{"formula": "TiSi2 (titanium disilicide)", "sg": "Fddd, No. 70", "case": "migration of the I interstitial, ground state I on a Si site with the Si atom pushed out, axes a < b < c", "xc": "r²SCAN+rVV10 on rescaled r²SCAN geometries", "remark": "not checked against measurements; the small cell strains the interstitial, raising its energy; the small cell strains the saddle, raising its energy; one hop wasn't confirmed by a DFT saddle, so a barrier may be higher; by separate channels that join only at a higher energy", "migration barrier for diffusion within the (010) plane (without zero-point energy) [eV]": 3.02, "migration barrier for diffusion within the (010) plane (with zero-point energy from r2SCAN) [eV]": 3.01}